Calculated properties

crystal, system, method, remark, result
gaseous IrCl(PF3), name: chloro(trifluorophosphine)iridium, G0W0@ωB97X-D3(BJ)//ωB97X-D3(BJ), not checked against measurements, "IE of occupied level 7, numbered from the top with degenerate levels merged 11.9 eV; IE of occupied level 8, numbered from the top with degenerate levels merged 12.0 eV; IE of occupied level 9, numbered from the top with degenerate levels merged 12.4 eV; IE of occupied level 10, numbered from the top with degenerate levels merged 15.3 eV; IE of occupied level 11, numbered from the top with degenerate levels merged 16.5 eV; IE of occupied level 12, numbered from the top with degenerate levels merged 16.9 eV"
"amorphous multicomponent oxide with In, Ga and Zn cations in a mole ratio of 1:3:2", "Ga atom (bonded to 4 O; 3.21 Å from the defect) at an O vacancy with one H 2.2 Å away (charge -1; as H on metal; the missing O was bonded to 3 Ga; the metals nearest to the vacant site are Ga at 1.6 Å, Ga at 1.6 Å, Ga at 2.5 Å, Ga at 3.2 Å and Ga at 3.3 Å)", r2SCAN, "such values missed their lab check; a learned potential made the glass; metals trap two of the electrons, and in HSE06 such forms are almost never as stable as charge +1", ⁷¹Ga quadrupolar coupling constant C_Q -21.2 MHz; electric-field-gradient (EFG) asymmetry η 0.25